Calculations on one impact of a neutral 25 eV Ar atom on bare MgO(100) (incident along the normal, on a line that passes 1.09 Å from O at the top and 1.11 Å from Mg at the top, slab at 0 K, depths below the host's highest atom, negative above it) with r²SCAN molecular dynamics (remark: the total energy wasn't well conserved; one trajectory, not a mean) yield a ΔE_pot at 230.8 fs of 7.21 eV.

With ωB97M-V/C-PCM//B3LYP-D4, we obtain for the aqueous oxidation of the Si-Ge bond of Si(OH)3-Ge(SiH3)3 (a cluster model of SiGe) by peracetic acid (3 further explicit waters, etchant at 1 mol/L, multistep oxidation) (remark: this method missed its lab check; ωB97M-V's barriers for Ge and SiGe are far above those from measured etch rates) an effective activation Gibbs energy at 25 °C (maximum rise above the lowest preceding minimum, reactants included) of 80.8 kJ mol⁻¹ and a log10 of the Eyring rate constant per bond (s⁻¹) at 25 °C and 1 M etchant of -1.4.

Calculations on an In atom (bonded to 6 O; 3.67 Å from the defect) at an O vacancy (charge +2; the missing O was bonded to 3 In; nearest metals In at 2.3 Å, In at 2.5 Å, In at 3.2 Å, In at 3.6 Å and In at 3.7 Å) in amorphous In-Zn oxide (In:Zn = 5:1) with r²SCAN (remark: not checked against measurements; a learned potential made the glass; includes a lasting rearrangement of the glass; without the cell's charged background, about 0.2 eV higher per unit of positive charge; with the core hole its sign may differ) yield an initial-state ΔBE(In 1s) vs. the In mean in the defect-free film of 0.24 eV and a change in the atom's initial-state In 1s binding energy on introducing the defect of -0.03 eV.

Calculations on the etch step (*Si)2(*SiH)Si(NH2) + HF(g) + HF(g) → (*Si)(*SiH)SiF(NH2) + *SiH + HF(g) (HF breaking the Si-Si back bond, with a second HF as the proton's relay) on (2×1)-reconstructed Si(100) surface with one NH₂/H pair on every dimer and all NH₂ on the same side of the row (1.18 nm² cell) with rev-vdW-DF2//r²SCAN+rVV10 (remark: not checked against measurements; a better way to the gas may need less) yield a desorption energy of the gas-phase product of 0.36 eV.